DFT results

Calculations on Pt2Cu (R-3m) with PET-OMAD-S (machine-learned potential) yield an E_form of -0.10 eV atom⁻¹.
With LDA, we obtain for a (010) surface slab of TaWMo2 (about 9 Å thick (on the ordered crystal's own axes), with Ru for the outermost Mo) an E_vac − EF of 4.82 eV.
Calculations on a sheet of HfSn4SSe9 with LDA yield a calculated maximum bandgap in the neighbourhood of the Fermi energy of 0.209 eV and a calculated gap between the highest occupied and lowest unoccupied levels of 0.209 eV.
Calculations on Te substituting for S (site 7 of 8) in HfNbSn2S8 (P3m1) (1 in 24) with r2SCAN+D3(BJ) (remark: doubtful: the cells may differ in a second way, such as a distortion that only some of them made, so their differences needn't come from the stated change) yield an average DOS within approximately ±0.4 eV of the Fermi level of 0.203 states/eV per atom.
Calculations on δ′-dititanium nitride with GGA-PBEsol yield an average DOS within approximately ±0.4 eV of the Fermi level of 0.465 states/eV per atom.
Calculations on the (10-10) facet of Li4SrBi2 (R-3m) (4.1 Å film) with GGA-PBEsol (remark: doubtful) yield an E_vac − EF of 2.82 eV.
Calculations on Mo-site Ti (Ti_Mo) in beta-molybdenum diboride (R-3m) (1 in 8) with HSE yield an average DOS within approximately ±0.4 eV of the Fermi level of 0.231 states/eV per atom.
With LDA, we obtain for a nanosheet of AgSb2F12 (silver(II) hexafluoroantimonate) (P-1) (2 layers) an E_vac − EF of 9.81 eV.
Calculations on a neutral F vacancy (site 1 of 9) in Li3VF6 (C2/c) (60-atom cell) with PBEsol+SOC yield a total magnetization of the cell of 13 Bohr magnetons, a maximum atom-resolved spin moment of 2.275 Bohr magnetons and a largest orbital moment magnitude on any atom of 0.170 Bohr magnetons.
With MS-PBEl, we obtain for TaSiTe (P4/nmm) an average DOS within approximately ±0.2 eV of the Fermi level of 0.431 states/eV per atom.
With BEEF-vdW, we obtain for In-site Ge (Ge_In) (site 2 of 3) in Ca2AgIn8 (P4/mmm) (1 in 32) an average DOS within approximately ±0.4 eV of the Fermi level of 0.445 states/eV per atom.
With WC, we obtain for InSbTe2 (R-3m) a calculated Eg of 0.00 eV.
Calculations on Sn-site As (As_Sn) in Ca3Al4Sn2 (P31m) (1 in 6) with GGA-PBEsol yield an average DOS within approximately ±0.4 eV of the Fermi level of 0.348 states/eV per atom.
With HSE, we obtain for Sr2AlGeAs (P21/m) a calculated Eg of 0.63 eV.
With SOGGA, we obtain for Pd substituting for Li in CsLi2BiBr6 (R-3) (1 in 6) a calculated maximum bandgap in the neighbourhood of the Fermi energy of 0.801 eV and a calculated gap between the highest occupied and lowest unoccupied levels of 0.560 eV.
Calculations on the (010) facet of GaAlS3 (Pnma) (7.1 Å film) with rev-vdW-DF2 yield a VBM depth below vacuum of 6.78 eV.
With r2SCAN+SOC, we obtain for a neutral Sc vacancy defect (Vac_Sc) in Sc4MoAl3 (I4/mmm) (32-atom cell) an average DOS within approximately ±0.4 eV of the Fermi level of 0.667 states/eV per atom.
Calculations on ordered Hf0.5Ti0.5Si (C2) with OFR2 yield an average DOS within approximately ±0.4 eV of the Fermi level of 0.387 states/eV per atom and an enthalpy of mixing ΔH_mix from the Cmcm end members TiSi and HfSi of 23.22 meV per atom.
With GGA-PBEsol, we obtain for a neutral Sb vacancy defect (Vac_Sb) in Sc6WSb2 (P31m) (27-atom cell, from the pure elements) a formation enthalpy of 3.74 eV.
Calculations on a neutral Cu-on-S antisite (Cu_S) in CaCu3S3 (R-3) (28-atom cell) with GGA-PBEsol yield an average DOS within approximately ±0.4 eV of the Fermi level of 0.577 states/eV per atom.
With r²SCAN, we obtain for ordered Zr4Mo0.5W0.5Ge3 (I-42m) an isotropic aggregate VS of 3.089 km s⁻¹ and an elastic Debye temperature θD of 387.8 K.
With GGA-PBEsol, we obtain for Mo-site W (W_Mo) (site 2 of 3) in Mo5Ir4Rh (P4/mmm) (20% W) an average DOS within approximately ±0.4 eV of the Fermi level of 0.603 states/eV per atom.
With SevenNet-0 (machine-learned potential), we obtain for a neutral Pt-on-Pd antisite (Pt_Pd) in PtPdS4 (P21/c) (24-atom cell, from the pure elements) (remark: doubtful: it includes the strain energy of another functional's geometry) a formation enthalpy of 0.06 eV.
Calculations on the (100) facet of LaSnO (P4/nmm) (10.1 Å film) with MS-PBEl (remark: doubtful) yield an E_vac − EF of 2.64 eV.